Computed values

orthorhombic AlHf [Cmcm], off-stoichiometric, +0.2 at.% Hf
functional: RPBE + transition-state theory with r²SCAN vibrations
remark: the same calculation in r2SCAN missed its lab check on diffusion in compounds; a lower path may exist
Ea(Al, ∥ c, 300 °C) for net transport, non-tracer: 2.21 eV
log10 of the mass-transport (non-tracer) diffusion coefficient of Al along the c axis in cm²/s at 100 °C: -32.6
log10 of the mass-transport (non-tracer) diffusion coefficient of Al along the c axis in cm²/s at 300 °C: -22.6
log10 of the mass-transport (non-tracer) diffusion coefficient of Al along the c axis in cm²/s at 400 °C: -19.7

cubic ScAl2 [Fd-3m], off-stoichiometric, +0.2 at.% Al
functional: RPBE + transition-state theory with r²SCAN vibrations
remark: the same calculation in r2SCAN missed its lab check on diffusion in compounds; a lower path may exist
Arrhenius activation energy of the Al net-transport diffusion coefficient (not the tracer one) at 300 °C: 2.34 eV
log10 of the mass-transport (non-tracer) diffusion coefficient of Al in cm²/s at 100 °C: -31.5
log10 of the mass-transport (non-tracer) diffusion coefficient of Al in cm²/s at 300 °C: -20.5
log10 of the mass-transport (non-tracer) diffusion coefficient of Al in cm²/s at 400 °C: -17.4

cubic PtAl2 (platinum dialuminide) [Fm-3m], off-stoichiometric, +0.2 at.% Al
functional: r²SCAN + transition-state theory with r²SCAN vibrations
remark: this method missed its lab check on diffusion in compounds; a lower path may exist
Arrhenius activation energy of the Al net-transport diffusion coefficient (not the tracer one) at 300 °C: 1.42 eV
log10 of the mass-transport (non-tracer) diffusion coefficient of Al in cm²/s at 100 °C: -22.2
log10 of the mass-transport (non-tracer) diffusion coefficient of Al in cm²/s at 300 °C: -15.5
log10 of the mass-transport (non-tracer) diffusion coefficient of Al in cm²/s at 400 °C: -13.6
Arrhenius prefactor of the net-transport (non-tracer) diffusivity of Al: 0.001 cm²/s
ΔV* for Al diffusion (net transport, not tracer): 0.08 atomic volumes

orthorhombic Al3Ni5 [Cmmm], stoichiometric composition, lattice parameter a smaller than b
functional: RPBE + transition-state theory with r²SCAN vibrations
remark: the same calculation in r2SCAN missed its lab check on diffusion in compounds; a lower path may exist
-d ln D/d(1/kBT) at 300 °C, D being the net-transport (not tracer) diffusivity of Al along b: 3.28 eV
log10 of the mass-transport (non-tracer) diffusion coefficient of Al along the b axis in cm²/s at 100 °C: -44.0
log10 of the mass-transport (non-tracer) diffusion coefficient of Al along the b axis in cm²/s at 300 °C: -28.6
log10 of the mass-transport (non-tracer) diffusion coefficient of Al along the b axis in cm²/s at 400 °C: -24.3

monoclinic AlAu [P21/m], stoichiometric composition, β = 92°
functional: r²SCAN + transition-state theory with r²SCAN vibrations
remark: this method missed its lab check on diffusion in compounds; a lower path may exist
Arrhenius activation energy at 300 °C of the net-transport (not tracer) diffusivity of Al (across (100)): 1.69 eV
log10 of the net-transport (not tracer) diffusivity of Al in cm²/s at 100 °C (across (100)): -23.2
log10 of the net-transport (not tracer) diffusivity of Al in cm²/s at 300 °C (across (100)): -15.3
log10 of the net-transport (not tracer) diffusivity of Al in cm²/s at 400 °C (across (100)): -13.1
frequency factor D0 for net diffusive transport of aluminum along the normal to (100) (non-tracer): 0.3 cm²/s
activation volume of the net-transport (not tracer) diffusivity of Al (across (100)): 0.83 atomic volumes

trigonal Al3Pt2 [P-3m1], at stoichiometry
functional: RPBE + transition-state theory with r²SCAN vibrations
remark: the same calculation in r2SCAN missed its lab check on diffusion in compounds; a lower path may exist
Ea(Al, ⊥ c, 300 °C) for net transport, non-tracer: 2.29 eV
log10 D of Al (D in cm²/s, net transport, not tracer) at 100 °C, perpendicular to the c axis: -32.2
log10 D of Al (D in cm²/s, net transport, not tracer) at 300 °C, perpendicular to the c axis: -21.4
log10 D of Al (D in cm²/s, net transport, not tracer) at 400 °C, perpendicular to the c axis: -18.4

Al5Mo [R-3c], 0.2 at.% excess Al
functional: RPBE + transition-state theory with r²SCAN vibrations
remark: the same calculation in r2SCAN missed its lab check on diffusion in compounds; a lower path may exist
Ea(Al, ∥ c, 300 °C) for net transport, non-tracer: 1.51 eV
log10 of the mass-transport (non-tracer) diffusion coefficient of Al along the c axis in cm²/s at 100 °C: -21.6
log10 of the mass-transport (non-tracer) diffusion coefficient of Al along the c axis in cm²/s at 300 °C: -14.5
log10 of the mass-transport (non-tracer) diffusion coefficient of Al along the c axis in cm²/s at 400 °C: -12.5

orthorhombic TiAl2 [Cmmm], stoichiometric composition, lattice parameter a smaller than b
functional: r²SCAN + transition-state theory with r²SCAN vibrations
remark: this method missed its lab check on diffusion in compounds; a lower path may exist
Ea of the net-transport (non-tracer) diffusivity of Al along a at 300 °C: 2.92 eV
log₁₀(Da / cm² s⁻¹) for net Al transport at 100 °C (non-tracer): -40.9
log₁₀(Da / cm² s⁻¹) for net Al transport at 300 °C (non-tracer): -27.1
log₁₀(Da / cm² s⁻¹) for net Al transport at 400 °C (non-tracer): -23.3
D0 of Al along the a axis for net transport (not tracer diffusion): 0.03 cm²/s
activation volume for net-transport (non-tracer) diffusion of Al along the a axis: 0.90 atomic volumes

tetragonal CaAl4 [I4/mmm], off-stoichiometric, +0.2 at.% Ca
functional: PBEsol + transition-state theory with r²SCAN vibrations
remark: the same calculation in r2SCAN missed its lab check on diffusion in compounds; a lower path may exist
Ea(Al, ∥ c, 300 °C) for net transport, non-tracer: 0.27 eV
log10 of the mass-transport (non-tracer) diffusion coefficient of Al along the c axis in cm²/s at 100 °C: -7.4
log10 of the mass-transport (non-tracer) diffusion coefficient of Al along the c axis in cm²/s at 300 °C: -6.1
log10 of the mass-transport (non-tracer) diffusion coefficient of Al along the c axis in cm²/s at 400 °C: -5.7

tetragonal AlRe2 [I4/mmm], at stoichiometry
functional: PBEsol + transition-state theory with r²SCAN vibrations
remark: the same calculation in r2SCAN missed its lab check on diffusion in compounds; a lower path may exist
Ea(Al, ⊥ c, 300 °C) for net transport, non-tracer: 5.54 eV
log10 D of Al (D in cm²/s, net transport, not tracer) at 100 °C, perpendicular to the c axis: -74.2
log10 D of Al (D in cm²/s, net transport, not tracer) at 300 °C, perpendicular to the c axis: -48.1
log10 D of Al (D in cm²/s, net transport, not tracer) at 400 °C, perpendicular to the c axis: -40.9

tetragonal Al3Ru2 [I4/mmm], at stoichiometry
functional: r²SCAN + transition-state theory with r²SCAN vibrations
remark: this method missed its lab check on diffusion in compounds; a lower path may exist; uses lower magnetic states in which it wasn't relaxed
Ea(Al, ∥ c, 300 °C) for net transport, non-tracer: 4.43 eV
log10 of the mass-transport (non-tracer) diffusion coefficient of Al along the c axis in cm²/s at 100 °C: -60.2
log10 of the mass-transport (non-tracer) diffusion coefficient of Al along the c axis in cm²/s at 300 °C: -39.3
log10 of the mass-transport (non-tracer) diffusion coefficient of Al along the c axis in cm²/s at 400 °C: -33.5
D0 of Al for net transport (not tracer), ∥ c: 0.5 cm²/s
c-axis diffusion activation volume of Al for net transport, not tracer diffusion: 1.12 atomic volumes

trigonal Al3Pd2 [P-3m1], off-stoichiometric, +0.2 at.% Pd
functional: r²SCAN + transition-state theory with r²SCAN vibrations
remark: this method missed its lab check on diffusion in compounds; a lower path may exist
Ea(Al, ∥ c, 300 °C) for net transport, non-tracer: 1.60 eV
log10 of the mass-transport (non-tracer) diffusion coefficient of Al along the c axis in cm²/s at 100 °C: -20.8
log10 of the mass-transport (non-tracer) diffusion coefficient of Al along the c axis in cm²/s at 300 °C: -13.2
log10 of the mass-transport (non-tracer) diffusion coefficient of Al along the c axis in cm²/s at 400 °C: -11.2
D0 of Al for net transport (not tracer), ∥ c: 6 cm²/s
c-axis diffusion activation volume of Al for net transport, not tracer diffusion: -0.92 atomic volumes

cubic YAl2 [Fd-3m], off-stoichiometric, +0.2 at.% Al
functional: RPBE + transition-state theory with r²SCAN vibrations
remark: the same calculation in r2SCAN missed its lab check on diffusion in compounds; a lower path may exist
Arrhenius activation energy of the Al net-transport diffusion coefficient (not the tracer one) at 300 °C: 2.27 eV
log10 of the mass-transport (non-tracer) diffusion coefficient of Al in cm²/s at 100 °C: -33.5
log10 of the mass-transport (non-tracer) diffusion coefficient of Al in cm²/s at 300 °C: -24.1
log10 of the mass-transport (non-tracer) diffusion coefficient of Al in cm²/s at 400 °C: -20.8

hexagonal WAl5 [P6322], off-stoichiometric, +0.2 at.% Al
functional: r²SCAN + transition-state theory with r²SCAN vibrations
remark: this method missed its lab check on diffusion in compounds; a lower path may exist
Ea(Al, ⊥ c, 300 °C) for net transport, non-tracer: 2.33 eV
log10 D of Al (D in cm²/s, net transport, not tracer) at 100 °C, perpendicular to the c axis: -32.3
log10 D of Al (D in cm²/s, net transport, not tracer) at 300 °C, perpendicular to the c axis: -21.3
log10 D of Al (D in cm²/s, net transport, not tracer) at 400 °C, perpendicular to the c axis: -18.3
frequency factor D0 for net aluminum transport perpendicular to the c axis (not tracer diffusion): 0.1 cm²/s
activation volume of the non-tracer, net-transport diffusivity of Al within the ab plane: 0.94 atomic volumes

monoclinic Mo3Al8 [C2/m], off-stoichiometric, +0.2 at.% Mo, cell angle beta = 101 deg
functional: RPBE + transition-state theory with r²SCAN vibrations
remark: the same calculation in r2SCAN missed its lab check on diffusion in compounds; a lower path may exist
Ea(Al, ∥ c, 300 °C) for net transport, non-tracer: 2.51 eV
log10 of the mass-transport (non-tracer) diffusion coefficient of Al along the c axis in cm²/s at 100 °C: -36.9
log10 of the mass-transport (non-tracer) diffusion coefficient of Al along the c axis in cm²/s at 300 °C: -25.1
log10 of the mass-transport (non-tracer) diffusion coefficient of Al along the c axis in cm²/s at 400 °C: -21.8

cubic AlPd [P213], off-stoichiometric, +0.2 at.% Al
functional: r²SCAN + transition-state theory with r²SCAN vibrations
remark: this method missed its lab check on diffusion in compounds
Arrhenius activation energy of the Al net-transport diffusion coefficient (not the tracer one) at 300 °C: 3.09 eV
log10 of the mass-transport (non-tracer) diffusion coefficient of Al in cm²/s at 100 °C: -42.7
log10 of the mass-transport (non-tracer) diffusion coefficient of Al in cm²/s at 300 °C: -28.2
log10 of the mass-transport (non-tracer) diffusion coefficient of Al in cm²/s at 400 °C: -24.2
Arrhenius prefactor of the net-transport (non-tracer) diffusivity of Al: 0.1 cm²/s
ΔV* for Al diffusion (net transport, not tracer): 0.46 atomic volumes

monoclinic AlCu [C2/m], stoichiometric composition, β = 125°
functional: RPBE + transition-state theory with r²SCAN vibrations
remark: the same calculation in r2SCAN missed its lab check on diffusion in compounds; leaves out a mechanism that could be faster; a lower path may exist
Ea(Al, ∥ c, 300 °C) for net transport, non-tracer: 1.71 eV
log10 of the mass-transport (non-tracer) diffusion coefficient of Al along the c axis in cm²/s at 100 °C: -23.2
log10 of the mass-transport (non-tracer) diffusion coefficient of Al along the c axis in cm²/s at 300 °C: -15.3
log10 of the mass-transport (non-tracer) diffusion coefficient of Al along the c axis in cm²/s at 400 °C: -13.0

tetragonal Al3Zr (zirconium trialuminide) [I4/mmm], tetragonal D0_23, Al excess of 0.2 at.%
functional: RPBE + transition-state theory with r²SCAN vibrations
remark: the same calculation in r2SCAN missed its lab check on diffusion in compounds; a lower path may exist
Ea(Al, ∥ c, 300 °C) for net transport, non-tracer: 2.93 eV
log10 of the mass-transport (non-tracer) diffusion coefficient of Al along the c axis in cm²/s at 100 °C: -39.7
log10 of the mass-transport (non-tracer) diffusion coefficient of Al along the c axis in cm²/s at 300 °C: -25.9
log10 of the mass-transport (non-tracer) diffusion coefficient of Al along the c axis in cm²/s at 400 °C: -22.1

hexagonal YAl3 [P63/mmc], at stoichiometry
functional: RPBE + transition-state theory with r²SCAN vibrations
remark: the same calculation in r2SCAN missed its lab check on diffusion in compounds; a lower path may exist
Ea(Al, ⊥ c, 300 °C) for net transport, non-tracer: 3.15 eV
log10 D of Al (D in cm²/s, net transport, not tracer) at 100 °C, perpendicular to the c axis: -41.5
log10 D of Al (D in cm²/s, net transport, not tracer) at 300 °C, perpendicular to the c axis: -26.7
log10 D of Al (D in cm²/s, net transport, not tracer) at 400 °C, perpendicular to the c axis: -22.5

cubic LiAl3 [Pm-3m], off-stoichiometric, +0.2 at.% Li
functional: PBEsol + transition-state theory with r²SCAN vibrations
remark: the same calculation in r2SCAN missed its lab check on diffusion in compounds; a lower path may exist
Arrhenius activation energy of the Al net-transport diffusion coefficient (not the tracer one) at 300 °C: 1.63 eV
log10 of the mass-transport (non-tracer) diffusion coefficient of Al in cm²/s at 100 °C: -23.1
log10 of the mass-transport (non-tracer) diffusion coefficient of Al in cm²/s at 300 °C: -15.6
log10 of the mass-transport (non-tracer) diffusion coefficient of Al in cm²/s at 400 °C: -13.5

hexagonal Al3Zr4 [P6/mmm], off-stoichiometric, +0.2 at.% Zr
functional: r²SCAN + transition-state theory with r²SCAN vibrations
remark: this method missed its lab check on diffusion in compounds; leaves out a mechanism that could be faster; a lower path may exist
Ea(Al, ⊥ c, 300 °C) for net transport, non-tracer: 2.39 eV
log10 D of Al (D in cm²/s, net transport, not tracer) at 100 °C, perpendicular to the c axis: -35.7
log10 D of Al (D in cm²/s, net transport, not tracer) at 300 °C, perpendicular to the c axis: -24.5
log10 D of Al (D in cm²/s, net transport, not tracer) at 400 °C, perpendicular to the c axis: -21.4
frequency factor D0 for net aluminum transport perpendicular to the c axis (not tracer diffusion): 0.0003 cm²/s
activation volume of the non-tracer, net-transport diffusivity of Al within the ab plane: 0.64 atomic volumes

cubic Al (aluminum) [Fm-3m]
functional: r²SCAN + transition-state theory with r²SCAN vibrations
remark: this method missed its lab check on diffusion in compounds, but not in pure metals
Arrhenius activation energy of the Al net-transport diffusion coefficient (not the tracer one) at 300 °C: 1.52 eV
log10 of the mass-transport (non-tracer) diffusion coefficient of Al in cm²/s at 100 °C: -21.3
log10 of the mass-transport (non-tracer) diffusion coefficient of Al in cm²/s at 300 °C: -14.1
log10 of the mass-transport (non-tracer) diffusion coefficient of Al in cm²/s at 400 °C: -12.1
Arrhenius prefactor of the net-transport (non-tracer) diffusivity of Al: 0.2 cm²/s
ΔV* for Al diffusion (net transport, not tracer): 0.98 atomic volumes

RuAl [Pm-3m], 0.2 at.% excess Ru
functional: PBEsol + transition-state theory with r²SCAN vibrations
remark: the same calculation in r2SCAN missed its lab check on diffusion in compounds; uses lower magnetic states in which it wasn't relaxed; a lower path may exist
Arrhenius activation energy of the Al net-transport diffusion coefficient (not the tracer one) at 300 °C: 4.02 eV
log10 of the mass-transport (non-tracer) diffusion coefficient of Al in cm²/s at 100 °C: -59.3
log10 of the mass-transport (non-tracer) diffusion coefficient of Al in cm²/s at 300 °C: -40.4
log10 of the mass-transport (non-tracer) diffusion coefficient of Al in cm²/s at 400 °C: -35.1

tetragonal Al3Os2 [I4/mmm], off-stoichiometric, +0.2 at.% Al
functional: PBEsol + transition-state theory with r²SCAN vibrations
remark: the same calculation in r2SCAN missed its lab check on diffusion in compounds; a lower path may exist; uses lower magnetic states in which it wasn't relaxed
Ea(Al, ∥ c, 300 °C) for net transport, non-tracer: 3.55 eV
log10 of the mass-transport (non-tracer) diffusion coefficient of Al along the c axis in cm²/s at 100 °C: -53.2
log10 of the mass-transport (non-tracer) diffusion coefficient of Al along the c axis in cm²/s at 300 °C: -36.5
log10 of the mass-transport (non-tracer) diffusion coefficient of Al along the c axis in cm²/s at 400 °C: -31.8

trigonal Al3Cu2 [P-3m1], off-stoichiometric, +0.2 at.% Al
functional: PBEsol + transition-state theory with r²SCAN vibrations
remark: the same calculation in r2SCAN missed its lab check on diffusion in compounds; a lower path may exist
Ea(Al, ⊥ c, 300 °C) for net transport, non-tracer: 1.20 eV
log10 D of Al (D in cm²/s, net transport, not tracer) at 100 °C, perpendicular to the c axis: -18.0
log10 D of Al (D in cm²/s, net transport, not tracer) at 300 °C, perpendicular to the c axis: -12.2
log10 D of Al (D in cm²/s, net transport, not tracer) at 400 °C, perpendicular to the c axis: -10.7

Al3Nb [I4/mmm], 0.2 at.% excess Al, D022 structure
functional: r²SCAN + transition-state theory with r²SCAN vibrations
remark: this method missed its lab check on diffusion in compounds; leaves out a mechanism that could be faster; a lower path may exist
Ea(Al, ∥ c, 300 °C) for net transport, non-tracer: 4.03 eV
log10 of the mass-transport (non-tracer) diffusion coefficient of Al along the c axis in cm²/s at 100 °C: -54.1
log10 of the mass-transport (non-tracer) diffusion coefficient of Al along the c axis in cm²/s at 300 °C: -35.1
log10 of the mass-transport (non-tracer) diffusion coefficient of Al along the c axis in cm²/s at 400 °C: -29.8
D0 of Al for net transport (not tracer), ∥ c: 2 cm²/s
c-axis diffusion activation volume of Al for net transport, not tracer diffusion: 1.33 atomic volumes

cubic AlMo3 [Pm-3n], off-stoichiometric, +0.2 at.% Mo
functional: PBEsol + transition-state theory with r²SCAN vibrations
remark: the same calculation in r2SCAN missed its lab check on diffusion in compounds; a lower path may exist
Arrhenius activation energy of the Al net-transport diffusion coefficient (not the tracer one) at 300 °C: 5.94 eV
log10 of the mass-transport (non-tracer) diffusion coefficient of Al in cm²/s at 100 °C: -81.6
log10 of the mass-transport (non-tracer) diffusion coefficient of Al in cm²/s at 300 °C: -53.8
log10 of the mass-transport (non-tracer) diffusion coefficient of Al in cm²/s at 400 °C: -46.0